crystal & space group & theory & remark & result \\
\hline
ZrMoSe$_4$ & P$\bar{6}$m2 & GFN1-xTB (tight binding) & doubtful: it relaxed to a cell whose proportions differ from the given one's by over 8% & shear modulus (VRH average) 15.39 GPa; E$_{Hill}$ 41.51 GPa; single-crystal elastic constant C11 111.8 GPa; single-crystal elastic constant C12 43.44 GPa; single-crystal elastic constant C13 13.83 GPa \\
Ti2Pt2GeSi & R3m & MACE-MPA-0 (machine-learned potential) & - & shear modulus (VRH average) 57.37 GPa; E$_{Hill}$ 154.6 GPa; single-crystal elastic constant C11 248.9 GPa; single-crystal elastic constant C12 131.6 GPa; single-crystal elastic constant C13 124.2 GPa; single-crystal elastic constant C33 259.6 GPa \\